Simulation summary

Ta₂O₅ (#139) / GGA-PBE / ΔE (vs. Pmmn phase) 111.0 meV/atom
Ni₃Fe (#166) / MACE-MPA-0 (machine-learned potential) / ΔE (vs. Pmmn phase) 67.14 meV/atom
MgZnO2 (P3m1) / SCAN (remark: doubtful: it includes the strain energy of another functional's geometry) / ΔE (vs. Pmmn phase) 0.33 meV/atom
ordered Hf₀.₅Zr₀.₅O₂ (#65) / MACE-MPA-0 (machine-learned potential) / ΔE (vs. Pmmn phase) -8.73 meV/atom